First-principles data

PBEsol+SOC gives RbTmSe2 (R-3m) a density of states within about 0.2 eV of the Fermi level of 2.050 states/eV per atom, a largest spin moment on one atom of 1.429 μB and a largest orbital moment on one atom, in size of 2.507 μB.

HSE06+D3 gives rhombohedral Bi3SbSeTe5 (R3m, rhombohedral) ((0001) plane strained biaxially by +1%) a calculated smallest direct gap of 0.703 eV, an energy relative to the unstrained cell of 1.469 meV/atom and a mean in-plane stress, positive in tension of 0.719 GPa.

vdW-DF predicts that cubic Sr6Al2O (Fm-3m, cubic) has a formation energy of -0.83 eV/atom.

DFT-r2SCAN gives tetragonal Ti2RuNiBi2 (I-42d, tetragonal) ((001) plane strained biaxially by +0.8%) a mean electron effective mass of 0.94 m_e.